Computed values

| formula | symmetry | method | remark | calculated E$_{gap}$ [eV] | measured |
|---|---|---|---|---|---|
| H4CuO2Br2 | C2/m | PBEsol | not the ground state; doubtful: the gap is so narrow that the bands may be crossed or inverted | 0.10 | - |
| low-cristobalite AlPO4 | C2221 | DD-r2SCANH | - | 10.47 | AlPO4 (phase not stated): optical gap = 8.1 eV |